First-principles data

- tetragonal HfO₂, Nb at the Hf position (Nb_Hf): HSE06 hybrid DFT (remark: this method missed its lab check on levels) 0–0 transition energy for hole capture starting from charge state 0 4.05 eV, reorganization energy for hole capture by the q = 0 defect 1.16 eV, mean phonon energy E_ph for capture of a hole by the 0 charge state 68 meV, S (Huang–Rhys, lower bound) for h⁺ capture at q = 0 17.1, classical nonradiative hole-trapping barrier (defect charge 0 before capture) 1.82 eV, emission peak energy for radiative hole capture in charge state 0 2.90 eV
- 4H-CSi, Ir at the Si position (Ir_Si), Wyckoff 2b site, 4-fold coordinated by C, mean neighbour distance 1.89 Å: r2SCAN with HSE06 band edges 0–0 transition energy for hole capture starting from charge state 0 1.92 eV, reorganization energy for hole capture by the q = 0 defect 0.28 eV, mean phonon energy E_ph for capture of a hole by the 0 charge state 84 meV, S (Huang–Rhys, lower bound) for h⁺ capture at q = 0 3.3, classical nonradiative hole-trapping barrier (defect charge 0 before capture) 2.38 eV, full width at half maximum of the emission band at 300 K for hole capture at charge 0 0.38 eV